Simulation summary

low-density a-InGaZnO$_4$ (ρ = 5.24 g/cm³), H atom (neighbours Ga at 1.59 Å (which has 3 O), Zn at 1.89 Å (3 O); nearest O at 2.68 and 2.70 Å) at an O vacancy holding two H (charge 0; as two H on metals; the missing O was bonded to 2 Ga and 2 Zn; nearest metals Ga at 1.8 Å, Zn at 2.1 Å, Ga at 2.7 Å, Zn at 2.7 Å and Zn at 3.6 Å) by LAK on r²SCAN geometries (remark: such values missed their lab check, which had only other elements; a learned potential made the glass; includes a lasting rearrangement of the glass) => ²H quadrupole coupling constant C_Q 0.075 MHz, quadrupolar asymmetry 0.24